Calculations on CoSb2-type IrN$_{2}$ (+1% uniaxial deformation along [010]) with LDA yield a calculated band-gap energy of 0.4 eV.
Calculations on beryllium mercury sulfide (Be$_{3}$HgS$_{4}$) (P$\bar{4}$3m) with HSE06 yield an E$_{f}$ of -0.8 eV atom⁻¹.
Calculations on intermetallic MnCu$_{4}$Al$_{5}$ (P4/mmm) ((100) biaxial strain, ε = -1.5%) with PBEsol (remark: doubtful) yield a N(E) within ~0.2 eV of E$_{F}$ of 0.350 states/eV per atom and an E$_{strained}$ − E$_{unstrained}$ of 2.942 meV per atom.
Calculations on intermetallic MnIrCoSn (F$\bar{4}$3m) with r2SCAN yield a magnetization M of 1.3 μB/atom.
With M06-2X, we obtain for Mn$_{2}$Mg$_{2}$S$_{3}$Se (Cm) ([001] axis strained by +3%, remaining dimensions unchanged) a highest spin moment of any atom of 4.563 μB.
Calculations on intermetallic Ni$_{3}$Cu$_{2}$ (R$\bar{3}$m) with PBEsol yield a N(E) within ~0.2 eV of E$_{F}$ of 1.130 states/eV per atom, a near-E$_{F}$ spin polarization of -64.78 % and a highest spin moment of any atom of 0.646 μB.
With PBEsol, we obtain for B$_{2}$Al$_{2}$NP$_{3}$ (P3m1) a N(E) within ~0.2 eV of E$_{F}$ of 0.140 states/eV per atom, a VRH shear modulus G of 70.85 GPa, a modulus of elasticity (Hill average) of 178.4 GPa, a c$_{11}$ of 205.3 GPa, a c$_{12}$ of 49.20 GPa and a c$_{13}$ of 75.22 GPa.
With MACE-MPA-0 (machine-learned potential), we obtain for calcium magnesium antimonide (CaMgSb) (I4/mmm) a cell volume per atom of 28 Å3/atom.